Computed values

| formula | symmetry | case | method | remark | result |
|---|---|---|---|---|---|
| 4H-SiC | - | N-vacancy pair (N_C–Va_Si), at the h site of C and the k site of Si, spin moment 1 μB in charge state 0 and 2 μB in charge state -1 | r²SCAN | may be a broken-symmetry spin state; such values missed their lab check | emission width at 0 K (electron capture at charge 0) 0.33 eV; emission width at 0 K (hole capture at charge -1) 0.33 eV |
| gallium nitride GaN | - | H-N pair (H_i–N_i), net spin moment: 0 μB for charge +2, 1 μB for charge +1 | HISS | the pair isn't bound at some charges; such values missed their lab check | emission width at 0 K (electron capture at charge +2) 0.53 eV |
| β-Ga2O3 | C2/m | Os at the Ga position, gallium site having 6 oxygen neighbours, mean distance 2.00 Å, excess of spin-up over spin-down worth 2 μB at charge +1 and 1 μB at charge 0 | HSE | the host also self-traps holes; such values missed their lab check | emission width at 0 K (hole capture at charge 0) 0.53 eV |
| monoclinic HfO2 | P21/c | Si on Hf's site next to a vacancy of O, on the O site with 3 Hf neighbours at a mean 2.08 Å, net spin 1 μB at charge +1 and 0 μB at charge 0, in a metastable form at charge 0 | DD-r2SCAN | one charge is never the lowest (negative U); the host also self-traps holes; such values missed their lab check | emission width at 0 K (hole capture at charge 0) 0.58 eV |